Calculated properties

an isolated pair of neutral Zr and Ba atoms, lowest electronic state found, positive if the Ba end is positive
functional: scalar-relativistic r2SCAN
dipole moment (0.35 Å apart): -3.54 D
dipole moment (0.4 Å apart): -4.09 D
dipole moment (0.45 Å apart): -3.50 D
dipole moment (0.5 Å apart): -2.57 D
dipole moment (0.6 Å apart): -1.62 D
dipole moment (0.7 Å apart): -0.73 D

gaseous SnOCl, name: chlorooxotin
functional: ωB97M-V without VV10//ωB97X-D3(BJ)
dipole moment: 3.28 D

gaseous LiF, name: lithium fluoride
functional: ωB97M-V without VV10//ωB97X-D3(BJ)
dipole moment: 6.26 D

gaseous YMeCl2, name: dichloro(methyl)yttrium
functional: ωB97M-V without VV10//ωB97X-D3(BJ)
dipole moment: 1.20 D

gaseous SiF2(OH)2, name: difluorodihydroxysilane
functional: ωB97M-V without VV10//ωB97X-D3(BJ)
dipole moment: 2.36 D

gaseous RhCp(C2H4)2
functional: PBE0-D3(BJ)
dipole moment: 0.77 D
HOMO energy: -5.74 eV
computed HOMO-LUMO gap: 5.27 eV
zero-point energy: 507.7 kJ/mol
standard entropy at 298 K: 428 J/(mol K)
harmonic wavenumber of the strongest infrared band: 807 cm-1

isolated neutral N–Ru diatomic system, lowest electronic state found, positive when Ru carries the partial positive charge
functional: scalar-relativistic r2SCAN
dipole moment (0.15 Å apart): 0.67 D
dipole moment (0.2 Å apart): -1.78 D
dipole moment (0.25 Å apart): -1.54 D
dipole moment (0.3 Å apart): -1.42 D
dipole moment (0.35 Å apart): -1.34 D
dipole moment (0.4 Å apart): 1.52 D

gaseous TiF4(PMe3)
functional: PBE0-D3(BJ)
dipole moment: 6.19 D
HOMO energy: -7.66 eV
computed HOMO-LUMO gap: 5.55 eV
zero-point energy: 324.3 kJ/mol
standard entropy at 298 K: 478 J/(mol K)
harmonic wavenumber of the strongest infrared band: 715 cm-1